Crystal  System  Theory  Remark  Result
Si–O scission in Si(OH)2F-OH by H3PO4(aq)  1 M etchant, 3 more waters treated explicitly, associative channel  LC-ωPBE-D3(BJ)/SMD//B3LYP-D4  this method missed its lab check  Gibbs free energy of association of the separated reactants into the reactant complex at 25 °C 15.6 kJ mol⁻¹; Gibbs energy of activation Δ‡G for TS1 measured from the isolated reactants (formation of the Si-O bond, 25 °C) 39.1 kJ mol⁻¹; ΔG of the first intermediate (adduct) vs. separated reactants at 25 °C 24.9 kJ mol⁻¹; relative free energy at 25 °C of the adduct formed as the second intermediate, with the sum of the isolated reactants set to zero 33.5 kJ mol⁻¹; relative Gibbs energy of TS3 (Si-O scission, 25 °C, separated reactants = 0) 46.6 kJ mol⁻¹; Gibbs energy ΔG of the post-reactive complex relative to the reactants at infinite separation (25 °C) 15.2 kJ mol⁻¹
the aqueous cleavage of the Ge-H bond of GeH(GeH3)2-H (a cluster model of germanium) by OH⁻  6 further explicit waters, etchant at 1 mol/L, direct path with no adduct  r2SCAN-D4/SMD//B3LYP-D4  this method missed its lab check  Gibbs free energy of association of the separated reactants into the reactant complex at 25 °C 28.3 kJ mol⁻¹; ΔG(INT) relative to isolated reactants (bond cleaved, new group on central atom, T = 25 °C) 105.4 kJ mol⁻¹; ΔG(separated reactants → TS2) at 25 °C (H transfer) 100.2 kJ mol⁻¹; Gibbs energy ΔG of the post-reactive complex relative to the reactants at infinite separation (25 °C) 16.7 kJ mol⁻¹
Al–N bond cleavage in Al(OH)2(H2O)-NHAl(OH)2(H2O) (a cluster model of AlN) by HF in aqueous solution  3 additional explicit H₂O, etchant at 1 mol L⁻¹, path starting with binding of the new group at the metal center  LC-ωPBE-D3(BJ)/SMD//B3LYP-D4  this method missed its lab check; includes the metal's uptake of water; the metal may hold too few waters; forms with a further bridge, which can be much lower, were left out  Gibbs free energy of association of the separated reactants into the reactant complex at 25 °C -7.8 kJ mol⁻¹; G_rel of the Al–F bond-forming, H-transfer transition state TS1 (25 °C, zero at separated reactants) 11.6 kJ mol⁻¹; G_rel of the intermediate after coordination of a new non-water ligand to the metal and before bond cleavage (25 °C, reference: separated reactants) -40.7 kJ mol⁻¹; Gibbs free energy of TS2 (Al–N bond cleavage) relative to the separated reactants at 25 °C 11.3 kJ mol⁻¹; Gibbs energy ΔG of the post-reactive complex relative to the reactants at infinite separation (25 °C) -74.5 kJ mol⁻¹
rupture of the Si–H bond in SiH3-H on reaction with F⁻ in aqueous medium  1 M etchant, 3 more waters treated explicitly, associative channel  LC-ωPBE-D3(BJ)/SMD//B3LYP-D4  this method missed its lab check  Gibbs free energy of association of the separated reactants into the reactant complex at 25 °C 27.8 kJ mol⁻¹; Gibbs energy of activation Δ‡G for TS1 measured from the isolated reactants (formation of the Si-F bond, 25 °C) 67.1 kJ mol⁻¹; G(adduct intermediate) − G(separated reactants) at 25 °C 60.7 kJ mol⁻¹; ΔG‡ of TS2 (Si–H scission with H transfer, 25 °C) measured from the separated reactants 112.1 kJ mol⁻¹; Gibbs energy ΔG of the post-reactive complex relative to the reactants at infinite separation (25 °C) -13.2 kJ mol⁻¹
Si–Si oxidation reaction between the HO2⁻ anion and the SiH2(OH)–Si(OH)3 molecular cluster model of silicon in water  with 3 extra water molecules treated explicitly, 1 mol L⁻¹ etchant, oxidation via a multistep mechanism  DLPNO-CCSD(T)/CBS//B3LYP-D4 plus ωB97M-V/SMD solvation  this method missed its lab check  Gibbs free energy of association of the separated reactants into the reactant complex at 25 °C -18.5 kJ mol⁻¹; G_rel of the Si–O bond-forming, H-transfer transition state TS1 (25 °C, zero at separated reactants) 12.7 kJ mol⁻¹; G(adduct intermediate) − G(separated reactants) at 25 °C -9.7 kJ mol⁻¹; Gibbs free energy of TS2 (Si–O formation, Si–Si and O–O cleavage, H transfer) relative to the separated reactants at 25 °C 11.6 kJ mol⁻¹; Gibbs energy ΔG of the post-reactive complex relative to the reactants at infinite separation (25 °C) -607.5 kJ mol⁻¹
aqueous cleavage of the Si-O bond of Si(C2H5)(OH)2-OSiH3 (a cluster model of a low-k film or a silane's monolayer) by OH⁻  1 M etchant, 3 more waters treated explicitly, associative channel  r2SCAN-D4/SMD//B3LYP-D4  this method missed its lab check  Gibbs free energy of association of the separated reactants into the reactant complex at 25 °C -18.8 kJ mol⁻¹; Gibbs energy of activation Δ‡G for TS1 measured from the isolated reactants (formation of the Si-O bond, 25 °C) 48.7 kJ mol⁻¹; G(adduct intermediate) − G(separated reactants) at 25 °C 34.1 kJ mol⁻¹; Gibbs free energy of TS2 (Si–O bond cleavage) relative to the separated reactants at 25 °C 39.8 kJ mol⁻¹; Gibbs energy ΔG of the post-reactive complex relative to the reactants at infinite separation (25 °C) -17.9 kJ mol⁻¹
aqueous cleavage of the Si-N bond of Si(OSi(OH)3)(OH)2-NHSiH3 (a cluster model of nitride with silica on it) by HF2⁻  1 M etchant, 3 more waters treated explicitly, associative channel  ωB97M-V/C-PCM//B3LYP-D4  this method missed its lab check  Gibbs free energy of association of the separated reactants into the reactant complex at 25 °C 10.3 kJ mol⁻¹; Gibbs energy of activation Δ‡G for TS1 measured from the isolated reactants (formation of the Si-F bond, 25 °C) 34.8 kJ mol⁻¹; ΔG of the first intermediate (adduct) vs. separated reactants at 25 °C 15.1 kJ mol⁻¹; Gibbs energy ΔG at 25 °C of transition state 2 (2 hydrogen transfers) referenced to infinitely separated reactants 47.4 kJ mol⁻¹; relative free energy at 25 °C of the adduct formed as the second intermediate, with the sum of the isolated reactants set to zero -13.5 kJ mol⁻¹; relative Gibbs energy of TS3 (Si-N scission, 25 °C, separated reactants = 0) -5.2 kJ mol⁻¹
aqueous cleavage of the Si-N bond of Si(OH)2-NH in the ring Si(OH)2NH(SiH2NH) (a cluster model of silicon nitride) by water  associative mechanism, in pure water, 3 extra water molecules treated explicitly  PBE0-D3(BJ)/SMD//B3LYP-D4  this method missed its lab check  Gibbs free energy of association of the separated reactants into the reactant complex at 25 °C 7.5 kJ mol⁻¹; Gibbs energy of activation Δ‡G for TS1 measured from the isolated reactants (formation of the Si-O bond, 25 °C) 43.3 kJ mol⁻¹; G(adduct intermediate) − G(separated reactants) at 25 °C 30.2 kJ mol⁻¹; Gibbs energy ΔG of the post-reactive complex relative to the reactants at infinite separation (25 °C) -94.1 kJ mol⁻¹
aqueous GeH(GeH3)F-H + OH⁻ reaction (Ge–H scission in a cluster model of Ge)  1 M etchant, 3 more waters treated explicitly, associative channel  r2SCAN-D4/SMD//B3LYP-D4  this method missed its lab check  Gibbs free energy of association of the separated reactants into the reactant complex at 25 °C 30.8 kJ mol⁻¹; ΔG of the first intermediate (adduct) vs. separated reactants at 25 °C -2.2 kJ mol⁻¹; second-intermediate free energy referenced to the free reactants (bond broken, entering group bonded to the centre, 25 °C) 80.0 kJ mol⁻¹; Gibbs energy ΔG of the post-reactive complex relative to the reactants at infinite separation (25 °C) -26.6 kJ mol⁻¹
aqueous cleavage of the In-N bond of In(OH)2(H2O)-NHIn(OH)2(H2O) (a cluster model of InN) by H2O2 (keeping its O-O bond)  3 additional explicit H₂O, etchant at 1 mol L⁻¹, path starting with binding of the new group at the metal center  LC-ωPBE-D3(BJ)/SMD//B3LYP-D4  this method missed its lab check; includes the metal's uptake of water; the metal may hold too few waters; forms with a further bridge, which can be much lower, were left out  Gibbs free energy of association of the separated reactants into the reactant complex at 25 °C -27.2 kJ mol⁻¹; G_rel of the In–O bond-forming, H-transfer transition state TS1 (25 °C, zero at separated reactants) 2.3 kJ mol⁻¹; G_rel of the intermediate after coordination of a new non-water ligand to the metal and before bond cleavage (25 °C, reference: separated reactants) -23.9 kJ mol⁻¹; Gibbs free energy of TS2 (In–N bond cleavage) relative to the separated reactants at 25 °C 43.6 kJ mol⁻¹; Gibbs energy ΔG of the post-reactive complex relative to the reactants at infinite separation (25 °C) -17.4 kJ mol⁻¹
OH⁻ attack on GeH(SiH3)2–H (molecular model of SiGe) in water with rupture of the Ge–H bond  microsolvated by 3 additional H2O, c(etchant) = 1 mol/L, direct path without an adduct  ωB97M-V/C-PCM//B3LYP-D4  this method missed its lab check  Gibbs free energy of association of the separated reactants into the reactant complex at 25 °C 43.4 kJ mol⁻¹; relative Gibbs free energy of the TS for Ge–O formation, Ge–H cleavage and H transfer at 25 °C (separated reactants = 0) 128.1 kJ mol⁻¹; Gibbs energy ΔG of the post-reactive complex relative to the reactants at infinite separation (25 °C) 23.0 kJ mol⁻¹
GeH2(GeH3)-GeH3 + Cl2 reaction in water (Ge–Ge bond oxidation, Ge cluster model)  oxidation in a single elementary step, 1 molar etchant, 3 more waters included explicitly  r2SCAN-D4/SMD//B3LYP-D4  this method missed its lab check  Gibbs free energy of association of the separated reactants into the reactant complex at 25 °C 30.2 kJ mol⁻¹; Gibbs energy of the transition state relative to the separated reactants (2 Ge-Cl bonds form, Ge-Ge breaks and Cl-Cl breaks, 25 °C) 61.8 kJ/mol; Gibbs energy ΔG of the post-reactive complex relative to the reactants at infinite separation (25 °C) -253.9 kJ mol⁻¹
the aqueous cleavage of the Si-Si bond of Si(OH)F2-SiH3 (a cluster model of silicon) by F⁻  3 further explicit waters, etchant at 1 mol/L, associative path  DLPNO-CCSD(T)/CBS//B3LYP-D4 plus ωB97M-V/SMD solvation  this method missed its lab check  Gibbs free energy of association of the separated reactants into the reactant complex at 25 °C 14.5 kJ mol⁻¹; ΔG of the first intermediate (adduct) vs. separated reactants at 25 °C -5.3 kJ mol⁻¹; Gibbs free energy of TS2 (Si–Si bond cleavage) relative to the separated reactants at 25 °C 69.9 kJ mol⁻¹; second-intermediate free energy referenced to the free reactants (bond broken, entering group bonded to the centre, 25 °C) 48.7 kJ mol⁻¹; G_rel of the 3rd TS (2 H transfers, T = 25 °C, separated reactants as reference) 50.4 kJ mol⁻¹; Gibbs energy ΔG of the post-reactive complex relative to the reactants at infinite separation (25 °C) -121.8 kJ mol⁻¹
the aqueous cleavage of the Si-Sn bond of SiH3-SnH3 (a cluster model of SiGeSn) by OH⁻  3 further explicit waters, etchant at 1 mol/L, associative path  r2SCAN-D4/SMD//B3LYP-D4  this method missed its lab check  Gibbs free energy of association of the separated reactants into the reactant complex at 25 °C 32.6 kJ mol⁻¹; Gibbs energy of activation Δ‡G for TS1 measured from the isolated reactants (formation of the Si-O bond, 25 °C) 51.3 kJ mol⁻¹; ΔG of the first intermediate (adduct) vs. separated reactants at 25 °C 39.0 kJ mol⁻¹; Gibbs free energy of TS2 (Si–Sn bond cleavage) relative to the separated reactants at 25 °C 40.5 kJ mol⁻¹; second-intermediate free energy referenced to the free reactants (bond broken, entering group bonded to the centre, 25 °C) -30.8 kJ mol⁻¹; free energy of the third activated complex (H transfer) relative to the sum of the individual reactant free energies at 25 °C -3.3 kJ mol⁻¹
attack of F⁻ in water that cleaves the Si–N bond at the Si(NH2)-NH corner of a Si4(NH)6 cage (a model of silicon nitride with the other corners H-capped)  1 M etchant, 3 more waters treated explicitly, associative channel  r2SCAN-D4/SMD//B3LYP-D4  this method missed its lab check  Gibbs free energy of association of the separated reactants into the reactant complex at 25 °C 21.6 kJ mol⁻¹; Gibbs energy of activation Δ‡G for TS1 measured from the isolated reactants (formation of the Si-F bond, 25 °C) 50.0 kJ mol⁻¹; ΔG of the first intermediate (adduct) vs. separated reactants at 25 °C 29.4 kJ mol⁻¹; ΔG(separated reactants → TS2) at 25 °C (H transfer) 37.2 kJ mol⁻¹; relative free energy at 25 °C of the adduct formed as the second intermediate, with the sum of the isolated reactants set to zero 32.8 kJ mol⁻¹; Gibbs free energy change for forming the third intermediate (adduct) from the isolated reactants at 25 °C 30.4 kJ mol⁻¹
Si–N scission of a water-solvated silicon nitride cluster (Si(OH)3-NH2) by HF in combination with the H3O⁺ cation  3 extra explicit H2O, [preassociated etchant] = 1 M, associative mechanism  LC-ωPBE-D3(BJ)/SMD//B3LYP-D4  this method missed its lab check  Gibbs free energy of association of the separated reactants into the reactant complex at 25 °C -20.3 kJ mol⁻¹; G_rel of the Si–F bond-forming, H-transfer transition state TS1 (25 °C, zero at separated reactants) -7.5 kJ mol⁻¹; G(adduct intermediate) − G(separated reactants) at 25 °C -55.5 kJ mol⁻¹; relative Gibbs energy of TS2 (Si-N cleavage and H transfer, 25 °C, separated reactants = 0) -23.1 kJ mol⁻¹; Gibbs energy ΔG of the post-reactive complex relative to the reactants at infinite separation (25 °C) -97.9 kJ mol⁻¹